[r2SCAN] ScAl (Pm-3m), W diffusion via vacancies, on Al's site, paired with a vacancy of Al (remark: not checked against measurements): solute–vacancy binding energy (positive = attractive) = -0.16 eV